{"compound": "Sr2PdAg2", "space_group": "C2/m", "method": "r²SCAN", "bulk resistivity times mean free path along the axis where the product is largest [×10⁻¹⁶ Ω m²]": 31.6}
{"compound": "YPt2Cu3", "space_group": "P6/mmm", "method": "r²SCAN", "bulk resistivity times mean free path along the axis where the product is largest [×10⁻¹⁶ Ω m²]": 20.7}